PrInO3 (Pnma) by DFT-r2SCAN (remark: 4f levels left out) -> dE_g/dP 43.8 meV/GPa, calculated dE_g/d ln V -7.07 eV, calculated direct band gap deformation potential ∂E_g,dir/∂ln V -7.07 eV, bulk modulus (K) 161 GPa
rhombohedral Mn7F16 (R-3, #148) by r2SCAN+U -> dE_g/dP 21.3 meV/GPa, calculated dE_g/d ln V -1.49 eV, calculated direct band gap deformation potential ∂E_g,dir/∂ln V -1.52 eV, logarithmic volume derivative of the magnetic moment 0.05, bulk modulus (K) 70.1 GPa